Simulation summary

Formula; Space group; Method; Remark; Result; experiment
Ho2Hg; I4/mmm; r2SCAN, for the best-conducting or the mean polarisation; above a zero of ε1 at 1.92 eV that is too damped to count; lowest plasmon energy ħω_p (highest-conductivity or averaged polarization) 12.86 eV; -
1T-HfSe2; P-3m1; rev-vdW-DF2; -; net magnetic moment μ 0.00 μB per atom; -
K4ZnF6; R-3c; r2SCAN meta-GGA; -; net magnetic moment μ 0.00 μB per atom; -
Li2NiMnTi2O8; C2/m; r2SCAN+U; -; bulk elastic modulus 131 GPa; -
YbPSe3; R-3; r2SCAN+rVV10; -; "G-modulus 16 GPa; modulus of elasticity in tension 40 GPa"; -
orthorhombic ScRuSi; -; DFT (PBEsol); -; net magnetic moment μ 0.00 μB per atom; -
Cs2HgSbBr6; Fm-3m; r2SCAN+rVV10; -; atomic volume 36.6 A^3/atom; -
Sc3ZrB8; P6/mmm; r2SCAN, quasi-harmonic to first order; -; "average linear CTE at room temperature (r2SCAN) 5.9 ×10⁻⁶ K⁻¹; r2SCAN average linear TEC in the range 300–1000 K 7.83 ×10⁻⁶ K⁻¹; Grüneisen γ (300 K, r²SCAN) 1.32; constant-volume thermal pressure coefficient at room temperature from the r2SCAN functional 3.51 MPa/K"; -
Ge3AsP2(20-1) surface; C2/m; r2SCAN+D4; -; VBM depth below vacuum 5.34 eV; -
CsZnTiOF5; Imma; HSE06 hybrid DFT; -; calculated bandgap energy 4.99 eV; -
Fe2Co5Si; Pbam; r2SCAN meta-GGA; -; "G-modulus 88 GPa; modulus of elasticity in tension 230 GPa"; -
stannite Cu2ZnGeS4; I-42m; HSE06 hybrid DFT; -; calculated smallest direct gap 1.64 eV; band gap = 2.25 eV (stannite, 300 K, direct)